Calculated properties

orthorhombic CuCdSi3As5 [#33]; r2SCAN+rVV10; calculated min. direct gap: 1.26 eV
monoclinic Sr5As2S2 [#12]; DFT-r2SCAN; atomic volume: 34.2 Å³/atom
hexagonal BeV3N4 [#186]; DFT-r2SCAN; bulk modulus B: 305 GPa
tetragonal LaAl2 [#131]; DFT-r2SCAN; formation energy from the elements: -0.51 eV per atom [measured: LaAl2 (Fd-3m): formation enthalpy = -36 kcal/mol (298 K)]